| compound | space group | theory | long-wavelength refractive index | ε_inf | n(589 nm) | birefringence Δn at long wavelengths | birefringence (λ = 589 nm) | V-number |
|---|---|---|---|---|---|---|---|---|
| TiTl2Br2Cl4 | C2/m | r2SCAN+rVV10 shifted to the HSE06 gap | 2.21 | 4.88 | 2.37 | 0.007 | 0.013 | 8.1 |